Computed values

RPBE run on Mn interface diffusion at the Cu(111) ∥ α-Al2O3(0001) CSL interface (Al-terminated), 13:4 supercell match, relative rotation 13.9°, with the strain (-4.2% and -4.2%) applied to Al2O3 (remark: the same calculation in r2SCAN missed its lab check; an idealized interface; the cell's two interfaces act on each other across the thin layer) finished: ΔE for moving the solute from its most stable bulk Cu site to the segregation site (negative = downhill) = -0.97 eV
DFT (r2SCAN) run on amorphous Ga-Zn oxide (Ga:Zn = 2:1), O atom (bonded to 2 Ga and 1 Zn; 3.55 Å from the defect) at interstitial H (charge -1; as H on metal; nearest metals Ga at 1.6 Å, Ga at 2.5 Å, Zn at 2.6 Å, Ga at 2.9 Å and Ga at 3.1 Å) (remark: not checked against measurements; a learned potential made the glass; usually not the lowest form at this charge; without the cell's charged background, about 0.2 eV higher per unit of positive charge; with the core hole its sign may differ) finished: initial-state oxygen 1s core-electron binding energy minus its mean value in the film without defects = -0.35 eV, initial-state contribution to the O 1s binding energy shift, referenced to the same atom with no defect present = -0.46 eV
HSE06-D3(BJ)//r²SCAN+rVV10 run on glassy HfF4, ligand transfer F* + SOCl2 → Cl* + SOFCl, which hands Cl to a top Hf atom (originally bonded to 6 F), simulation cell with a 1.39 nm² cross-section parallel to the surface (remark: not checked against measurements; one site of one small amorphous model) finished: reactant adsorption energy before reaction (negative means binding) = -0.99 eV, reaction energy from the separated reactants to the separated products = 0.08 eV, E(adsorbed products) − E(separated reactants) = -0.21 eV, E_des(product) = 0.30 eV
HSE06 (partly with r²SCAN force constants) + T-matrix run on baddeleyite-type HfO2, As on the Hf site (As_Hf), in the q = +1 charge state (remark: not checked against measurements; the defect's scattering is probably a little low; a charged defect's resonance can depend on the cell's size; the host's anharmonic force constants fit less well than usual) finished: lowest resonance frequency of phonon scattering from scattering phase shifts, sharp and broad resonances alike = 4.4 THz
ωB97M-V/SMD//B3LYP-D4 run on the aqueous cleavage of the Ga-O bond of GaCl2(H2O)-OGa(OH)2(H2O) (a cluster model of Ga2O3) by H3PO4, 3 further explicit waters, etchant at 1 mol/L, a path on which the metal first binds the new group (remark: this method missed its lab check; a structure keeps a stray imaginary mode; includes the metal's uptake of water; the metal may hold too few waters; forms with a further bridge, which can be much lower, were left out) finished: relative electronic energy of the intermediate with the bond uncleaved and a new ligand other than water at the metal center (separated reactants = 0) = -107.5 kJ/mol
r²SCAN on r²SCAN+rVV10 geometries run on TiSi2O6 glass, reaction Si-O + H2O → Si-OH + H-O of one molecule with one Si-O bond, at one 1.66 Å bond chosen for a low-energy saddle point, where the Si under attack has 4 O neighbours and the leaving O has 1 Si and 1 Ti, its other bond lying at 142° to this one (remark: not checked against measurements; a learned potential made the glass; other bonds change too; the search is unsure in glasses with a metal; counted from a lower form of the glass) finished: E(pre-reaction complex) − E(empty glass) − E(free molecule) = -0.25 eV
DD-r²SCAN run on monoclinic ZrO2 in P21/c, interstitial N, net spin 1 μB at charge +4 and 0 μB at charge +3, in a metastable form at charge +4 (remark: one charge is never the lowest (negative U); the host also self-traps holes; such values missed their lab check) finished: vertical photoionization energy for hole emission from charge state +4 = 1.76 eV
DFT (r2SCAN) run on a Ga vacancy near the interface of pseudomorphic Al0.25Ga0.75N on GaN(0001), 1.6 Å into the GaN from interface 2, the N face, (000-1), of GaN against Al0.25Ga0.75N, at a site bonded to 4 N, Fermi level at the VBM of GaN, against α-Ga (remark: one site in one model; not checked against measurements) finished: defect formation energy in charge state 0 = 7.47 eV, defect formation energy in charge state -1 = 8.38 eV, defect formation energy in charge state -2 = 9.71 eV, defect formation energy in charge state -3 = 11.46 eV
optB88-vdW//rev-vdW-DF2 run on reaction Ni(CH2CHCH2)(Cp)* → Ni(CH2CCH2)(Cp)* + H* on Ni-terminated δ-Ni2Si(100) (axes b < a < c) precovered with 2.9 N(CH3)2 per nm², 1.05 nm² of surface per periodic cell (remark: the same calculation in rev-vdW-DF2 missed its lab check on clean surfaces' barriers; the layer rearranges into a higher form than its reference, and a lower one may exist) finished: E_TS − E(gas-phase reactant) = 0.00 eV
DD-RSH-CAM run on cubic Y2O3 in Ia-3, interstitial Mn finished: distance between Mn and its nearest neighbor O in the -2 charge state = 1.85 Å, distance between Mn and its nearest neighbor O in the -3 charge state = 1.84 Å
DFT (r2SCAN) run on amorphous indium zinc oxide with an atomic In:Zn ratio of 5:1, O atom (bonded to 3 In; 2.62 Å from the defect) at an O vacancy (charge +2; the missing O was bonded to 4 In; nearest metals In at 2.1 Å, In at 2.4 Å, In at 2.6 Å, In at 3.1 Å and In at 3.1 Å) (remark: not checked against measurements; a learned potential made the glass; without the cell's charged background, about 0.2 eV higher per unit of positive charge; with the core hole its sign may differ) finished: initial-state oxygen 1s core-electron binding energy minus its mean value in the film without defects = -0.28 eV, initial-state contribution to the O 1s binding energy shift, referenced to the same atom with no defect present = 0.14 eV
r²SCAN+rVV10 run on a bilayer of HfSSe (S-Hf-Se from the bottom) on ZrS2 in AbC AcB stacking, sites lettered from the bottom, anions in capitals, strained to a common lattice (remark: not checked against measurements) finished: vertical separation between the closest atomic planes of neighboring layers = 3.076 Å, electrostatic potential jump from the vacuum below to the vacuum above = -7.5 mV, frequency of the shearing vibration between rigid layers = 14.7 cm^-1, ω_LBM (rigid layers) = 33.7 cm^-1, interlayer electron transfer (bottom to top) = -1.18 ×10¹² cm⁻²
RPBE ΔSCF on r²SCAN+rVV10 geometries run on pristine tantalum (110) substrate, N atom (bonded to 5 Ta of the surface) of adsorbed atomic N, surface coverage 0.81 nm⁻² (remark: not checked against measurements) finished: N 1s BE shift from N with 3 bonded H neighbors in NH3 vapor (WF of the adsorbate-free surface added) = -3.67 eV
PBEsol + non-self-consistent spin-orbit coupling on rescaled r²SCAN geometries run on Al3Hf in I4/mmm, free-standing 0.62 nm diameter [100] nanowire, D022 structure, 7 atoms per repeat, as Al5Hf2, 300 K, current along the wire (remark: not checked against measurements; run without spin, though it may be magnetic) finished: ballistic conductance G_b = 2.60 G₀, specific ballistic conductance G_b/A = 0.665 ×10¹⁵ S/m², ballistic conductance per unit area normalised by its bulk value = 1.29, electrical conductivity normalized to the bulk value for the same constant relaxation time = 0.697
RPBE run on F diffusion along the coincidence interface of Ir(111) with O-terminated α-quartz SiO2(0001), matched at 13:4 surface cells, rotated by 13.9°, SiO2 strained by -0.4% and -0.4% (remark: the same calculation in r2SCAN missed its lab check; an idealized interface) finished: activation energy for migration of the F–vacancy pair on Ir sites along [-101] = 3.13 eV, activation energy for migration of the F–vacancy pair on Ir sites along [1-21] = 3.13 eV
hybrid DFT (HSE06) run on Si on N's site with added H near the interface of Si3N4 on the polar faces of GaN, 3.9 Å inside GaN from interface 1, Si3N4/GaN on the (0001) Ga face (remark: one site in one model; its depth differs with its charge; this method missed its lab check) finished: isotropic HFCC (29Si) of the atom with the largest spin population, charge state +1 = -377.4 MHz